{"compound": "sodium lutetium sulfide NaLuS₂", "space_group": "R3̄m, #166", "system": "arsenic at the sulfur position (AsS), site fraction 1/14", "method": "PBEsol", "total spin moment ms of the cell [μB]": 0.998, "maximum spin magnetic moment on a single atom [μB]": 0.254}